Computed values

Si on Ga's site with added H near the interface of Al2O3 on Al0.25Ga0.75N(0001), 3.4 Å into the Al0.25Ga0.75N from interface 1, the Ga face, (0001), of Al0.25Ga0.75N against Al2O3; HSE06 hybrid DFT (remark: one site in one model; the passivant doesn't stay bonded at the defect; not checked against measurements); energy gained by binding H, relative to interstitial H 5.0 Å into Al0.25Ga0.75N, for EF at the Al0.25Ga0.75N valence-band edge: -0.04 eV; dissociation energy to interstitial H 5.0 Å inside the Al0.25Ga0.75N, Fermi level at the middle of the Al0.25Ga0.75N band gap: -0.04 eV